DFT results

HSE06+D3 gives a freestanding sheet of ScInS$_3$ (P2$_1$/m, No. 11) (layer count 1) a computed lowest direct bandgap of 3.148 eV and a harmonic mean of the directional hole effective masses of 0.450 m0.

HSE12s gives the (110) surface of Co2PdAl3 (P4/mmm) (7.9 Å film) (remark: doubtful: the cells may be in different spin or electronic states, so their differences needn't come from the stated change) a work function Φ of 4.61 eV.

hybrid DFT (HSE06) predicts that Na$_{Cd}$ in stannite-type copper cadmium tin sulphide (substitution level 1/4) has a computed largest energy gap near the Fermi level of 1.247 eV and a computed electronic gap between occupied and empty levels of 0.000 eV. When undoped Cu2CdSnS4 (tetragonal, I-42m) is measured, the band gap is 1.38 eV.

vdW-DF2 gives O$_{i}^{0}$ in CrTiWN$_3$ (P3m1, No. 156) (24-atom supercell, referenced to the pure elements) (remark: doubtful: it includes the strain energy of another functional's geometry) an E$_{form}$ of 4.07 eV.